With hybrid DFT (HSE06), we obtain for sulfur at the nitrogen position (S_N) (next to 3 Ti and 3 Zr) in rhombohedral ZrTi2VN4 (R-3m) (substitution level 1/16) a mean density of states in a window of roughly ±0.4 eV centred on E_F of 0.196 states/eV per atom, a spin polarisation in the vicinity of the Fermi level of -28.11 %, a net spin magnetization integrated over the cell of 5.022 μB and a largest atomic spin magnetic moment of 1.934 μB. Calculations on TaMoRuPt (Pmmm) with OFR2 yield a mean density of states in a window of roughly ±0.4 eV centred on E_F of 0.756 states/eV per atom. Calculations on silicon at the carbon position (Si_C) (site 4 of 4) in triclinic ordered TiTa0.75Nb0.25C2 (P-1) (substitution level 1/16) with SOGGA11 yield a mean density of states in a window of roughly ±0.4 eV centred on E_F of 0.320 states/eV per atom. With PET-OMat-S (machine-learned potential), we obtain for lithium at the zinc position (Li_Zn) in tetragonal TiAu3Zn2 (P4/mmm) (substitution level 1/8) a substitutional energy of -0.79 eV. Calculations on the (110) facet of monoclinic Ni2P2O7 (C2/m) (5.0 Å thick film) with r2SCAN+rVV10 (remark: not the ground state; doubtful: it includes the strain energy of another functional's geometry) yield an E_surf of 0.91 J/m². With PET-OMat-S (machine-learned potential), we obtain for triclinic Co2NiPd2Pt5Cu6 (P1) a ΔE_f of -0.03 eV per atom. With r2SCAN+SOC, we obtain for the (100) facet of monoclinic KAgInCl6 (C2) (10.4 Å thick film) a vacuum work function of 6.70 eV. With DFT-PBEsol, we obtain for the (100) facet of α-Sr2VO4 (I4/mmm) (9.4 Å thick film) a vacuum work function of 2.43 eV. Calculations on a two-dimensional crystal of monoclinic TaSn3S6Se2 (Pm) (2-layer stack) with DFT (r2SCAN) yield a computed electronic band gap of 0.00 eV. Calculations on I substituting for Te in La5Co2Te (Fmmm) (1 in 4) with DFT-PBEsol (remark: doubtful: the cells may differ in a second way, such as a distortion that only some of them made, so their differences needn't come from the stated change) yield a mean density of states in a window of roughly ±0.4 eV centred on E_F of 1.039 states/eV per atom. With hybrid DFT (HSE06), we obtain for the (010) facet of orthorhombic CdHg2S2Se (Cmc21) (10.9 Å thick film) a ⟨d_NN⟩ of 2.513 Å, a film thickness (nucleus to nucleus) of 9.161 Å and a min. internuclear distance of 2.413 Å. With DFT (r2SCAN), we obtain for a neutral vacant scandium site (Va_Sc) in tetragonal ScHfPt6 (P4/mmm) (32-atom supercell, elemental reference states) (remark: doubtful: it includes the strain energy of another functional's geometry) an E_form of 5.05 eV. Calculations on the (110) facet of tetragonal Co3Cu (P4/mmm) (3.5 Å thick film) with MEAM (force field) yield an E_surf of 1.80 J/m². Calculations on tetragonal NbNi (P4/nmm) with MACE-MPA-0 (machine-learned potential) yield a mean atomic volume of 14.5 Å³ per atom. With DFT (r2SCAN), we obtain for CsKS2 (Imm2) a bulk modulus B_0 of 13 GPa. Experiment gives In2O3 (Ia-3) an electron affinity of 4.5 eV. With DFT (LDA), we obtain for the (11-20) facet of rhombohedral In2O3 (R-3) (11.1 Å thick film) an electron affinity χ of 6.02 eV.